Computed values

According to r²SCAN+rVV10, atomic H adsorbed on Ir(111), with a quarter layer of O in fcc hollows (2×2) (adsorbate density 0.98 nm^-2) has a shortest bond from adsorbate H to surface Ir of 1.58 Å.